We ran r2SCAN+rVV10 on Cs₆ZnBr₈ in R3̄, rhombohedral and found that its first-neighbor distance r(Zn–Br) is 2.68 angstrom and its first-neighbor distance r(Cs–Br) is 3.52 angstrom.